Simulation summary

Within r2SCAN+rVV10, K4ScPa3Te8 in R-3m is found to have a n(K 3p) per atom summed over filled states of 6.0, a mean energy of the filled potassium 3p states measured from the valence band edge of -15.27 eV, a n(Sc 3d) per atom summed over filled states of 1.7, a mean energy of the filled scandium 3d states measured from the valence band edge of -3.02 eV, a n(Pa 6d) per atom summed over filled states of 2.6 and a n(Pa 5f) per atom summed over filled states of 1.9.
intermetallic Fe$_2$Pd$_9$Au in P4/mmm, tetragonal was studied in r²SCAN, where its n(Fe 3d) per atom summed over filled states equals 6.3, its DOS-weighted average of E − E$_F$ over occupied Fe 3d states equals -4.05 eV, its n(Pd 4d) per atom summed over filled states equals 9.3, its DOS-weighted average of E − E$_F$ over occupied Pd 4d states equals -2.76 eV, its n(Au 5d) per atom summed over filled states equals 9.7 and its DOS-weighted average of E − E$_F$ over occupied Au 5d states equals -4.14 eV.
barium strontium germanide (BaSr$_2$Ge) in Cmcm, orthorhombic was studied in r²SCAN, where its n(Ba 5p) per atom summed over filled states equals 6.0, its DOS-weighted average of E − E$_F$ over occupied Ba 5p states equals -14.52 eV, its n(Ge 4s) per atom summed over filled states equals 1.8, its DOS-weighted average of E − E$_F$ over occupied Ge 4s states equals -7.55 eV, its n(Ge 4p) per atom summed over filled states equals 4.4 and its DOS-weighted average of E − E$_F$ over occupied Ge 4p states equals -1.30 eV.
barium gold bismuth antimonide (Ba$_2$Au$_4$BiSb$_3$) in P-4m2, tetragonal was studied in r2SCAN+rVV10, where its n(Ba 5p) per atom summed over filled states equals 6.0, its DOS-weighted average of E − E$_F$ over occupied Ba 5p states equals -13.91 eV, its n(Au 5d) per atom summed over filled states equals 9.7, its DOS-weighted average of E − E$_F$ over occupied Au 5d states equals -4.84 eV, its n(Bi 6s) per atom summed over filled states equals 1.9 and its DOS-weighted average of E − E$_F$ over occupied Bi 6s states equals -11.18 eV.
Within r²SCAN, intermetallic MnRhZn$_6$ in P-6m2, hexagonal is found to have a n(Mn 3d) per atom summed over filled states of 5.9, a DOS-weighted average of E − E$_F$ over occupied Mn 3d states of -3.01 eV, a n(Rh 4d) per atom summed over filled states of 8.8, a DOS-weighted average of E − E$_F$ over occupied Rh 4d states of -2.53 eV, a n(Zn 3d) per atom summed over filled states of 10 and a DOS-weighted average of E − E$_F$ over occupied Zn 3d states of -7.74 eV.
MgMnV(PO$_4$)$_2$F$_2$ in P1, triclinic was studied in r2SCAN+U, where its n(O 2p) per atom summed over filled states equals 5.1, its mean energy of the filled oxygen 2p states measured from the valence band edge equals -4.52 eV, its n(F 2p) per atom summed over filled states equals 5.7 and its mean energy of the filled fluorine 2p states measured from the valence band edge equals -5.39 eV.
Rb$_2$(SH)Br in P2$_1$/m, monoclinic was studied in r2SCAN+rVV10, where its n(Rb 4p) per atom summed over filled states equals 6.0, its mean energy of the filled rubidium 4p states measured from the valence band edge equals -9.61 eV, its n(H 1s) per atom summed over filled states equals 0.9, its mean energy of the filled hydrogen 1s states measured from the valence band edge equals -7.37 eV, its n(S 3p) per atom summed over filled states equals 5.0 and its mean energy of the filled sulfur 3p states measured from the valence band edge equals -0.92 eV.
cubic Laves phase PuAl$_2$ was studied in r²SCAN, where its n(Pu 6d) per atom summed over filled states equals 2.5, its DOS-weighted average of E − E$_F$ over occupied Pu 6d states equals -2.47 eV, its n(Pu 5f) per atom summed over filled states equals 5.4, its DOS-weighted average of E − E$_F$ over occupied Pu 5f states equals -0.88 eV, its n(Al 3p) per atom summed over filled states equals 1.9 and its DOS-weighted average of E − E$_F$ over occupied Al 3p states equals -3.01 eV.